Simulation summary

Ti on Hf's site next to interstitial N in monoclinic HfO2 (P21/c) (net spin 1 μB at charge -2 and 0 μB at charge -3, in a metastable form at charge -2) was studied in DD-r2SCAN (remark: one charge is never the lowest (negative U); the same atoms are lower as another defect; the host also self-traps holes; such barriers missed their lab check, and real ones can be far lower), where its activation barrier for capture of a hole at charge -3, Marcus model equals 0.35 eV.